Calculated properties

| Compound | Space group | System | Theory | Remark | Result |
|---|---|---|---|---|---|
| ordered AlSb$_{0.125}$As$_{0.875}$ | F$\bar{4}$3m, no. 216 | $\mathrm{Cl_{As}}$ center, ordered alloy, 24g, Al×4 at 2.47 Å on average | HSE | - | transition level above valence band (+2/0) 0.92 eV; transition level below conduction band (+2/0) 0.75 eV |
| HfO$_4$Si | I4$_1$/amd, no. 141 | $\mathrm{Pd_{i}}$ center | HSE | a lower state may be missing; less sure for a partly filled d or f shell; the carriers may be the host's own; a charge may not be stable; the host's gap may be too narrow; this method missed its lab check | transition level above valence band (-2/-4) 6.79 eV; transition level below conduction band (-2/-4) 0.45 eV |
| Al$_3$N$_4$Y | Cm, no. 8 | $\mathrm{Pd_{Al}}$ center, atomically ordered alloy, substitution at the 2a Wyckoff site, 4 neighbouring N atoms, average site–N distance 1.95 Å | G0W0@r²SCAN + r²SCAN relaxation energies | less sure for a partly filled d or f shell; an unsure finite-size correction; the host's gap may be too narrow; not converged with the cell's size; not checked against measurements | transition level above valence band (+3/+2) 0.51 eV |
| α-Al2O3 | R-3c | C on Al's site next to Mg on Al's site, in its lowest form at each charge | r²SCAN | its two charges lie on unlike sites or axes; not checked against measurements | transition level above valence band (+1/0) 0.29 eV; pressure coefficient of the transition level's height above the valence band (+1/0) -8 meV/GPa; pressure coefficient of the transition level's depth below the conduction band (+1/0) 58 meV/GPa |
| C-type La$_2$O$_3$ | - | $\mathrm{Pd_{i}}$ center | DD-RSH-CAM | a lower state may be missing; the guest may have taken a host atom's site; less sure for a partly filled d or f shell; r2SCAN misplaces the host's 4f levels; the host's gap may be too wide; this method missed its lab check | transition level above valence band (0/-2) 5.18 eV; transition level below conduction band (0/-2) 1.04 eV; transition level above valence band (-2/-3) 5.69 eV; transition level below conduction band (-2/-3) 0.53 eV |
| interstitial W in amorphous Zr$_2$Al$_2$O$_7$ | - | ground-state site in each structural model, averaged over models | r²SCAN | not checked against measurements; a learned potential made the glass | transition level above valence band (+6/+5) 1.77 eV; transition level above valence band (+5/+4) 2.18 eV; transition level above valence band (+4/+3) 2.42 eV; transition level above valence band (+3/+2) 2.56 eV; transition level above valence band (+2/+1) 3.02 eV |
| wurtzite OZn | P6$_3$mc, no. 186 | $\mathrm{H_{i}}$–$\mathrm{Vac_{Zn}}$, N↑ − N↓ equivalent to 2 μB at q = +1 and 1 μB at q = 0 | HSE | - | transition level above valence band (+1/0) 0.25 eV; transition level below conduction band (+1/0) 2.30 eV |
| 4H-CSi | P6$_3$mc, no. 186 | $\mathrm{Mg_{Si}}$–$\mathrm{Cl_{C}}$, most favourable atomic arrangement for each defect charge | DD-r²SCAN | its two charges lie on unlike sites or axes; not checked against measurements | transition level above valence band (+1/0) 2.48 eV; pressure coefficient of the transition level's height above the valence band (+1/0) 9 meV/GPa; pressure coefficient of the transition level's depth below the conduction band (+1/0) -6 meV/GPa |
| ordered Ga$_{0.5}$Al$_{0.5}$Sb | P$\bar{4}$m2, no. 115 | $\mathrm{Cd_{Ga}}$ center, alloy with an ordered atomic arrangement | HSE | spin-orbit coupling matters here, and is left out; may be too deep; not checked against measurements | transition level above valence band (0/-1) 0.16 eV; transition level below conduction band (0/-1) 0.93 eV |
| interstitial Mn in amorphous HfSiO$_4$ | - | ground-state site in each structural model, averaged over models | r²SCAN+rVV10 on r²SCAN geometries | not checked against measurements; a learned potential made the glass | transition level above valence band (+3/+2) 0.67 eV; transition level above valence band (+2/0) 3.35 eV |
| rhombohedral BaO$_3$Ti | - | $\mathrm{Ir_{Ba}}$ center | G0W0@r²SCAN + r²SCAN relaxation energies | spin-orbit coupling matters here, and is left out; less sure for a partly filled d or f shell; the host's gap is unsure; not converged with the cell's size; not checked against measurements | transition level above valence band (+5/+4) 0.74 eV; transition level above valence band (+4/+3) 0.90 eV; transition level above valence band (+3/+1) 1.18 eV |
| ordered Hf$_{0.5}$Zr$_{0.5}$O$_2$ | Pc, no. 7 | $\mathrm{H_{i}}$–$\mathrm{Al_{Zr}}$, M$_{tot}$ = 1 μ_B at q = -1, M$_{tot}$ = 0 μ_B at q = -2, metastable state at q = -2 | r²SCAN | one charge is never the lowest (negative U); one charge would lose its carrier to a band; the host itself traps this carrier about as well; this method missed its lab check | transition level above valence band (-1/-2) 4.65 eV; transition level below conduction band (-1/-2) -0.18 eV |